We ran hybrid DFT (HSE06) on Ga₃As₂Sb (space group P6₃mc) and found that its calculated minimum vertical band gap is 0.306 eV.
When Ba₂Lu₂O₅ (barium lutetium oxide) (space group P4/mmm) (+3% biaxial strain in the (001) plane, other dimensions held) is calculated with DFT (r2SCAN), the strain energy is 26.84 meV per atom and the average in-plane normal stress (+ tensile, − compressive) is 7.782 GPa.
We ran DFT-PBEsol on the Ta-Nb-W compound TaNbW₃ (space group I4mm) (remark: without LO-TO splitting) and found that its highest-frequency Γ mode without LO–TO splitting is 248 cm-1.
We ran DFT-PBEsol on the Nb-Pt compound NbPt₂ (space group I4/mmm) (remark: without LO-TO splitting) and found that its highest-frequency Γ mode without LO–TO splitting is 178 cm-1.